Computed values

triclinic Mn2FeTiO6 (P1, triclinic) was studied in r2SCAN+U, where its energy above the lowest-energy combination of other phases equals 45 meV/atom. hexagonal MgTi2N (P63/mmc, hexagonal) was studied in DFT-r2SCAN, where its calculated E_g equals 0.00 eV. Within DFT-HSE06, tetragonal Cs2PdI4 (P4/mmm, tetragonal) is found to have a calculated E_g of 1.87 eV. Within G0W0@r2SCAN, tetragonal LiBO2 is found to have a calculated E_g,dir − E_g (G0W0, no excitonic effects) of 0.09 eV. triclinic Pb(OH)3 (P1, triclinic) was studied in DFT-r2SCAN, where its mean atomic volume equals 10.4 Å³ per atom. monoclinic FeMo(SO4)3 (Pc, monoclinic) was studied in DFT-r2SCAN, where its mean atomic volume equals 12.7 Å³ per atom. trigonal BaZnO2 (P3121, trigonal) was studied in DFT-r2SCAN, where its E_f equals -2.26 eV/atom. Within DFT-r2SCAN, hexagonal Ta2W2GeC3 (P63/mmc, hexagonal) (NM calculation) is found to have an E_f of -0.27 eV/atom.